Computed values

## Cu₃InSb₂ (copper indium antimonide) (Cmcm)
PET-OMAD-S (machine-learned potential) results
lowest q = 0 optical phonon frequency ν_opt (minus sign if imaginary): 69.79 cm^-1

## CrIr₅As (chromium iridium arsenide) (P4/mmm)
PET-OMat-S (machine-learned potential) results
lowest q = 0 optical phonon frequency ν_opt (minus sign if imaginary): 92.32 cm^-1

## TiMoPbC (titanium molybdenum lead carbide) (P6₃mc)
GGA-PBEsol results
lowest q = 0 optical phonon frequency ν_opt (minus sign if imaginary): 49.13 cm^-1

## TaNbC₂ (tantalum niobium carbide) (P6̄m2), at 5 GPa
r²SCAN results
lowest q = 0 optical phonon frequency ν_opt (minus sign if imaginary): 159.1 cm^-1

## Cu₂ZnTiS₂Se₂ (Fmm2)
GGA-PBEsol results
lowest q = 0 optical phonon frequency ν_opt (minus sign if imaginary): 56.39 cm^-1

## PdPtNiSi3 (Pmm2)
GGA-PBEsol results
lowest q = 0 optical phonon frequency ν_opt (minus sign if imaginary): 43.16 cm^-1

## LiSr2CuO4 (P4/mmm)
vdW-DF2 results
lowest q = 0 optical phonon frequency ν_opt (minus sign if imaginary): 105.0 cm^-1

## CuZnInSe₃ (copper zinc indium selenide) (Cm)
MACE-MPA-0+D3(BJ) (machine-learned potential) results
lowest q = 0 optical phonon frequency ν_opt (minus sign if imaginary): 52.68 cm^-1